At the DFT (r2SCAN) level, an O atom (bonded to 2 Ga and 1 Zn; 3.77 Å from the defect) at an O vacancy holding one H (charge +1; as H on metal; the missing O was bonded to 2 In and 1 Zn; nearest metals In at 2.1 Å, Zn at 2.5 Å, In at 2.6 Å, Zn at 2.9 Å and Zn at 3.7 Å) in amorphous InGaZnO4 of low density (4.75 g/cm³) (remark: not checked against measurements; a learned potential made the glass; without the cell's charged background, about 0.2 eV higher per unit of positive charge; with the core hole its sign may differ) shows an initial-state O 1s binding-energy shift (relative to its element's mean in the defect-free film) of 0.58 eV and an initial-state O 1s binding-energy shift (relative to the same atom without the defect) of 0.05 eV.